Simulation summary

## Mo (space group Im-3m, No. 229), substitutional Mn on the Mo site at the maximum of the generalized stacking fault energy (GSFE) curve for 1/2[1-11] slip on the (110) plane
r²SCAN results
remark: not checked against measurements
segregation energy at the site closest to the fault plane (negative = bound): -0.391 eV
change in fault energy per 1% of sites, estimated for a dilute random solid solution: -16.9 mJ/m²

## Ga1 In1 O4 Zn1 (space group P2/m, No. 10), Ga_Zn-N_O pair, Ga and Zn ordered in rows, charge +1, spin 1/2, on the O site with 2 Ga and 2 Zn at a mean 2.03 Å, about Cs symmetry, nucleus: In with 6 O at 2.14 to 2.22 Å, 3.22 Å from the atom with the most spin
r2SCAN on HSE06 geometries results
remark: the isotropic part lacks core polarization
isotropic part of the ¹¹⁵In hyperfine interaction: -17.3 MHz
anisotropic ¹¹⁵In hyperfine interaction constant b (A∥ = a + 2b): -0.39 MHz

## Al2 Cu1 (space group I4/mcm, No. 140), suspended (110)-oriented film, 0.57 nm in thickness,, 5-atomic-layer slab with two Al-terminated surfaces, each cleaved 1.35 Å above the underlying Al layer, top side carrying an ordered O adlayer of 4.9 × 10¹⁴ atoms/cm²
r²SCAN results
remark: not checked against measurements
oxygen adsorption energy ΔE_ads per adatom (referenced to ½ O2, negative if favorable, without zero-point correction): -4.28 eV

## single gas-phase pair of neutral Fe and Lu atoms, zero of energy at infinitely separated atoms, lowest electronic state obtained
scalar-relativistic r2SCAN results
remark: not checked against measurements
interatomic potential at 0.3 Å: 10128.6 eV
interatomic potential at 0.35 Å: 6715.4 eV
interatomic potential at 0.4 Å: 4531.1 eV
interatomic potential at 0.45 Å: 3133.3 eV
interatomic potential at 0.5 Å: 2226.6 eV
interatomic potential at 0.6 Å: 1190.8 eV

## RuF on N/Ru(0001) at an N precoverage of 5.9 atoms/nm², lateral cell area: 1.02 nm²
rev-vdW-DF2 results
nearest-neighbor distance from adsorbate Ru to surface Ru: 2.70 angstrom
r(Ru–F) within the adsorbate: 1.87 angstrom

## the gas-phase dissociative ionization e⁻ + GaH2(NHMe) → GaH2 + NHMe⁺ (rearranged) + 2 e⁻
PBE0-D3(BJ)//ωB97X-D3(BJ) results
remark: not checked against measurements
thermochemical onset at 0 K: 9.64 eV

## Si(OH)-Si + HF2⁻ reaction in water (Si–Si cleavage, (111)-like corner of the H-capped Si10 cage), 3 additional explicit H₂O, etchant at 1 mol L⁻¹, associative reaction path
LC-ωPBE-D3(BJ)/SMD//B3LYP-D4 results
remark: this method missed its lab check; the change with temperature is unreliable
base-10 logarithm of the per-bond Eyring rate in s⁻¹ at 80 °C and an etchant concentration of 1 mol L⁻¹: -2.4

## a-In2O3, O atom (neighbours In at 2.13 Å (which has 5 O), In at 2.24 Å (5 O), In at 2.29 Å (5 O), In at 2.52 Å (6 O); 2.71 Å from the defect) at an O vacancy (charge +2; the missing O was bonded to 3 In; nearest metals In at 2.2 Å, In at 2.4 Å, In at 2.6 Å, In at 3.2 Å and In at 3.6 Å)
LAK ΔSCF on r2SCAN geometries results
remark: not checked against measurements; a learned potential made the glass; without the cell's charged background, about 0.2 eV higher per unit of positive charge
O 1s binding energy relative to the average for oxygen in the defect-free film: 0.25 eV